Relaxed structures from a DFT study of Re on Sb's site in BiSbTe3 (P2/m)

They can include metastable forms and reference structures, such as a clean host or a free molecule. Learned potentials proposed many of the starting structures, and made any amorphous part.

A periodic cell (Bi10ReSb9Te30, charge +4), relaxed in DD-RSH-CAM:
50
Lattice="-7.5259 8.6777 0.0044 5.0161 4.3389 10.3884 2.5098 8.6777 -10.3928" pbc="T T T"
Bi -2.5 12.976 -8.361
Sb 1.269 10.847 -8.347
Te 0.116 13.022 -6.651
Te 0.104 8.731 -6.626
Te 3.706 10.848 -6.609
Te -3.841 15.176 -6.614
Te -1.192 6.514 -3.812
Te -1.178 15.185 -3.728
Te -5.117 13.033 -3.648
Te -0.916 10.904 -3.451
Te 2.34 12.75 -3.457
Te 2.305 8.943 -3.445
Bi 5.077 12.984 -2.063
Sb 1.14 6.462 -2.021
Bi -2.575 8.602 -2.024
Sb -6.297 10.806 -2.025
Sb 1.28 15.13 -2.026
Bi -2.45 17.388 -2.023
Re 1.187 10.774 -1.947
Bi -2.547 13.115 -1.93
Te 0.147 8.907 -0.299
Te 3.442 10.847 -0.292
Te 0.197 12.777 -0.235
Te 0.02 4.388 -0.082
Te -3.753 6.53 -0.055
Te 3.743 6.512 -0.021
Te -3.758 10.832 -0.009
Te 3.78 15.207 -0.007
Te 0.045 17.378 -0.049
Te 0.008 21.665 0.005
Sb -1.233 10.859 1.939
Bi 2.487 4.351 2.014
Bi -5.042 8.706 2.029
Bi 2.486 8.75 2.025
Sb -1.283 15.213 1.973
Sb -1.248 6.471 2.108
Sb 6.36 10.895 2.1
Bi 2.49 13 2.058
Te -2.37 12.977 3.627
Te 1.244 6.538 3.734
Te 5.098 8.6 3.664
Te -2.381 8.712 3.653
Te 1.156 15.178 3.701
Te 1.193 10.83 3.771
Te 3.81 6.474 6.576
Te -3.692 10.844 6.62
Te -0.096 8.644 6.663
Te -0.061 13.043 6.661
Bi 2.495 8.625 8.303
Sb -1.245 10.808 8.361

A periodic cell (Bi10ReSb9Te30, charge +4, net moment 2 μB), relaxed in DD-RSH-CAM with forces of up to 0.12 eV/Å left:
50
Lattice="-7.5259 8.6777 0.0044 5.0161 4.3389 10.3884 2.5098 8.6777 -10.3928" pbc="T T T"
Te -5.011 17.333 -10.374
Sb 1.276 10.841 -8.36
Bi -2.514 13.013 -8.406
Te 0.077 8.717 -6.662
Te 0.115 13.03 -6.702
Te 3.694 10.836 -6.589
Te -3.825 15.192 -6.586
Te -1.17 6.515 -3.801
Te -1.173 15.216 -3.789
Te -5.119 13.011 -3.727
Te 2.286 8.946 -3.477
Te -0.923 10.854 -3.526
Te 2.328 12.797 -3.465
Bi -2.505 8.678 -2.075
Sb -6.306 10.783 -2.074
Bi -2.498 13.016 -2.066
Bi 5.051 12.976 -2.071
Bi -2.501 17.342 -2.077
Sb 1.206 6.46 -2.036
Sb 1.263 15.156 -2.02
Re 1.249 10.852 -1.814
Te 0.137 8.887 -0.258
Te 3.496 10.866 -0.223
Te 0.132 12.805 -0.219
Te 0.025 4.4 -0.08
Te -3.764 6.504 -0.027
Te 3.754 6.508 -0.001
Te -3.747 10.838 -0.025
Te 3.769 15.197 0.002
Te 0.01 17.355 -0.008
Bi 2.482 4.359 2.014
Bi -5.044 8.717 2.038
Bi 2.498 8.676 2.025
Sb -1.232 10.855 1.98
Bi 2.496 12.999 2.046
Sb -1.249 6.477 2.091
Sb 6.373 10.889 2.118
Sb -1.275 15.243 2.054
Te 5.085 8.615 3.73
Te -2.395 8.708 3.673
Te -2.408 12.958 3.672
Te 1.163 15.175 3.736
Te 1.23 6.512 3.754
Te 1.196 10.817 3.766
Te 3.803 6.481 6.568
Te -3.707 10.852 6.599
Te -0.074 13.017 6.636
Te -0.092 8.661 6.677
Bi 2.514 8.667 8.326
Sb -1.24 10.812 8.372

A periodic cell (Bi10ReSb9Te30, charge +3, net moment 1 μB), relaxed in DD-RSH-CAM with forces of up to 0.11 eV/Å left:
50
Lattice="-7.5259 8.6777 0.0044 5.0161 4.3389 10.3884 2.5098 8.6777 -10.3928" pbc="T T T"
Bi -2.512 13.004 -8.412
Sb 1.282 10.859 -8.349
Te 0.111 13.042 -6.701
Te 0.079 8.712 -6.646
Te 3.708 10.841 -6.601
Te -3.826 15.19 -6.609
Te -1.189 6.496 -3.801
Te -1.18 15.212 -3.755
Te -5.126 13.028 -3.69
Te 2.276 8.932 -3.487
Te -0.943 10.862 -3.519
Te 2.326 12.781 -3.467
Bi -2.52 8.654 -2.076
Bi 5.062 12.982 -2.069
Bi -2.5 17.367 -2.052
Sb 1.178 6.477 -2.005
Sb -6.294 10.803 -2.031
Bi -2.509 13.045 -2.035
Sb 1.255 15.162 -1.99
Re 1.241 10.841 -1.855
Te 0.127 8.881 -0.241
Te 3.501 10.853 -0.223
Te 0.148 12.82 -0.21
Te 0.012 4.366 -0.065
Te -3.751 6.512 -0.024
Te 3.748 6.502 -0.01
Te -3.758 10.834 -0.027
Te 3.765 15.198 0.004
Te 0.027 17.335 -0.041
Te 0.005 21.664 0.006
Bi 2.493 4.356 2.011
Bi -5.03 8.709 2.012
Bi 2.5 8.696 2.003
Sb -1.22 10.849 1.957
Bi 2.497 13.006 2.04
Sb -1.265 15.227 2.028
Sb -1.233 6.479 2.077
Sb 6.351 10.91 2.13
Te -2.388 12.964 3.647
Te 1.239 6.521 3.741
Te 5.097 8.606 3.699
Te -2.385 8.702 3.654
Te 1.182 15.179 3.712
Te 1.195 10.823 3.752
Te 3.802 6.481 6.58
Te -3.699 10.843 6.622
Te -0.101 8.653 6.687
Te -0.085 13.03 6.651
Bi 2.503 8.642 8.318
Sb -1.241 10.822 8.386

A periodic cell (Bi10ReSb9Te30, charge +3, net moment 3 μB), relaxed in DD-RSH-CAM:
50
Lattice="-7.5259 8.6777 0.0044 5.0161 4.3389 10.3884 2.5098 8.6777 -10.3928" pbc="T T T"
Te -5.01 17.343 -10.376
Sb 1.29 10.858 -8.379
Bi -2.516 13.009 -8.425
Te 0.073 8.708 -6.653
Te 0.12 13.032 -6.72
Te 3.699 10.842 -6.601
Te -3.825 15.183 -6.581
Te -1.176 6.505 -3.795
Te -1.174 15.196 -3.787
Te -5.101 13.012 -3.744
Te 2.289 8.909 -3.492
Te -0.935 10.858 -3.527
Te 2.33 12.81 -3.466
Bi -2.502 8.659 -2.073
Sb -6.274 10.806 -2.059
Bi -2.499 13.031 -2.068
Bi 5.051 12.982 -2.084
Bi -2.502 17.343 -2.09
Sb 1.223 6.476 -2.023
Sb 1.263 15.17 -1.995
Re 1.251 10.859 -1.835
Te 0.119 8.888 -0.234
Te 3.502 10.867 -0.233
Te 0.123 12.816 -0.198
Te 0.009 4.348 -0.028
Te -3.76 6.506 -0.029
Te 3.747 6.508 -0.01
Te -3.758 10.827 -0.014
Te 3.764 15.194 0
Te 0.004 17.345 0
Bi 2.485 4.348 2.024
Bi -5.032 8.716 2.044
Bi 2.484 8.688 2.007
Sb -1.238 10.851 1.997
Bi 2.487 13.003 2.037
Sb -1.24 6.482 2.071
Sb 6.375 10.91 2.135
Sb -1.283 15.231 2.052
Te 1.224 6.519 3.746
Te 5.087 8.626 3.717
Te -2.407 8.671 3.692
Te -2.421 12.981 3.693
Te 1.17 15.165 3.712
Te 1.205 10.828 3.758
Te 3.816 6.499 6.576
Te -3.709 10.852 6.585
Te -0.083 13.01 6.642
Te -0.086 8.674 6.68
Bi 2.523 8.654 8.315
Sb -1.247 10.813 8.374

A periodic cell (Bi10ReSb9Te30, charge +2), relaxed in DD-RSH-CAM with forces of up to 0.14 eV/Å left:
50
Lattice="-7.5259 8.6777 0.0044 5.0161 4.3389 10.3884 2.5098 8.6777 -10.3928" pbc="T T T"
Te -4.998 17.342 -10.37
Bi -2.508 13.007 -8.423
Sb 1.296 10.896 -8.337
Te 0.115 13.05 -6.683
Te 0.076 8.74 -6.618
Te 3.727 10.86 -6.588
Te -3.822 15.194 -6.623
Te -1.188 6.501 -3.796
Te -5.124 13.048 -3.683
Te -1.185 15.232 -3.723
Te 2.246 8.95 -3.443
Te -0.939 10.886 -3.436
Te 2.331 12.782 -3.391
Bi -2.5 8.651 -2.079
Bi 5.091 12.993 -2.055
Sb 1.182 6.499 -1.972
Sb -6.265 10.837 -2.008
Bi -2.501 13.074 -2.024
Bi -2.513 17.381 -2.037
Re 1.273 10.878 -1.909
Sb 1.222 15.208 -1.935
Te 0.162 8.94 -0.251
Te 3.452 10.853 -0.245
Te 0.158 12.789 -0.233
Te 0.009 4.343 -0.032
Te -3.766 6.528 -0.014
Te 3.759 6.505 0.02
Te -3.755 10.845 -0.026
Te 3.768 15.208 0.013
Te 0.019 17.353 -0.022
Bi 2.506 4.355 2.023
Bi -5.022 8.721 2.013
Bi 2.522 8.711 1.962
Sb -1.207 10.861 1.957
Bi 2.486 13.022 2.048
Sb -1.25 15.217 2.049
Sb -1.22 6.495 2.087
Sb 6.34 10.948 2.15
Te 1.241 6.547 3.728
Te 5.12 8.626 3.696
Te -2.383 8.693 3.654
Te 1.212 10.824 3.738
Te -2.393 12.98 3.658
Te 1.203 15.185 3.734
Te 3.791 6.487 6.606
Te -3.717 10.859 6.63
Te -0.103 8.665 6.727
Te -0.068 13.043 6.672
Bi 2.511 8.655 8.335
Sb -1.238 10.855 8.403

A periodic cell (Bi10ReSb9Te30, charge +2, net moment 2 μB), relaxed in DD-RSH-CAM:
50
Lattice="-7.5259 8.6777 0.0044 5.0161 4.3389 10.3884 2.5098 8.6777 -10.3928" pbc="T T T"
Te -5.01 17.35 -10.366
Sb 1.3 10.892 -8.378
Bi -2.521 13.019 -8.43
Te 0.113 13.053 -6.707
Te 0.081 8.724 -6.643
Te 3.715 10.865 -6.609
Te -3.821 15.202 -6.597
Te -1.187 6.512 -3.788
Te -1.175 15.208 -3.75
Te -5.104 13.045 -3.694
Te 2.28 8.923 -3.471
Te -0.937 10.872 -3.495
Te 2.327 12.797 -3.432
Bi -2.506 8.662 -2.063
Bi 5.064 12.997 -2.071
Bi -2.503 17.371 -2.059
Sb 1.213 6.519 -1.994
Sb -6.265 10.839 -2.011
Bi -2.491 13.052 -2.035
Sb 1.258 15.183 -1.962
Re 1.249 10.859 -1.83
Te 0.131 8.905 -0.214
Te 3.5 10.868 -0.225
Te 0.15 12.815 -0.183
Te 0.007 4.345 -0.014
Te -3.756 6.527 -0.014
Te 3.749 6.516 -0.001
Te -3.758 10.841 -0.004
Te 3.767 15.206 0.014
Te 0.009 17.355 -0.009
Bi 2.502 4.36 2.017
Bi -5.027 8.725 2.029
Bi 2.503 8.706 2.002
Sb -1.223 10.864 1.989
Bi 2.5 13.023 2.047
Sb -1.269 15.237 2.045
Sb -1.234 6.501 2.088
Sb 6.362 10.937 2.14
Te 1.235 6.534 3.747
Te 5.105 8.634 3.708
Te -2.401 8.688 3.682
Te -2.399 12.99 3.675
Te 1.191 15.19 3.711
Te 1.208 10.84 3.756
Te 3.816 6.504 6.602
Te -3.704 10.855 6.623
Te -0.094 8.677 6.71
Te -0.077 13.039 6.673
Bi 2.521 8.66 8.334
Sb -1.239 10.839 8.407
